Calculated properties

| Crystal | Symmetry | Case | Theory | Deformation potential constant for holes [eV] |
|---|---|---|---|---|
| In4Se3 | Pnnm | temperature: 600, bands: hse06, carriers: holes, doping: 19 | strained cells' levels (r2SCAN, without spin-orbit coupling) | 2.6 |